LAK run on YAlO3 (yttrium aluminum oxide) (I4/mcm, tetragonal) finished: calculated smallest direct gap = 4.368 eV
DFT (LDA) run on Li3Ti2Zn3 (P4mm) (remark: doubtful: it includes the strain energy of another functional's geometry) finished: formation energy = 0.15 eV per atom
PBE+D3(BJ) run on Sn2S3Se (P3m1, trigonal) finished: volume = 23.3 Å³ per atom
PET-OMat-S (machine-learned potential) run on Nb4SbAsBi2 (Pc, monoclinic) (remark: without LO-TO splitting) finished: highest zone-center phonon = 247 cm⁻¹